Ta2ZnGa2Al3 [P-4m2]; r2SCAN; net magnetic moment μ: 0.00 μ_B/atom
TiSnO4 [Cmmm]; r²SCAN+rVV10; incompressibility: 226 GPa
LaAg4Ga2 [Cmmm]; r2SCAN; net magnetic moment μ: 0.00 μ_B/atom
CrTi2Te4 [C2/m]; r²SCAN, with independent particles; 248 nm k value of the film: 1.97; film RI at 248 nm: 2.11
Sc12MgNi6 [Im-3]; r2SCAN (remark: the magnetic order is undecided); highest magnetic moment on any atom: 0.06 μ_B; volume magnetization μ_0M: 0.08 T; Fermi-level spin polarization magnitude: 23 %; magnetic energy difference ΔE = E_other − E_FM (lowest-energy other order): 2 meV per magnetic atom
Ca2BiMnO6 [P21/c]; HSE06; computed minimum direct band gap: 0.98 eV; bandgap calculated with spin–orbit coupling (SOC): 0.96 eV
NiAsSe [P213]; Meep, on r²SCAN+rVV10; wire grid polarizer contrast ratio at 248 nm: 27.2 dB; WGP transmittance at 248 nm: 46 %
Y2HfN3 [P-3m1]; r2SCAN; D_calc: 8.21 g cm⁻³; energy above the lowest-energy combination of other phases: 9 meV atom⁻¹; atomization energy per atom: 6.80 eV atom⁻¹; density of states at the Fermi level: 0.18 per eV per atom